DFT results

wurtzite CdSe (P63mc, no. 186), under 3 GPa pressure by hybrid DFT (HSE06) -> calculated lowest direct bandgap 1.439 eV; vs measured: CdSe (α, P63mc) at ambient pressure: band gap 1.74 eV (298 K)
α-Li2O, under 2 GPa pressure by hybrid DFT (HSE06) -> calculated lowest direct bandgap 7.247 eV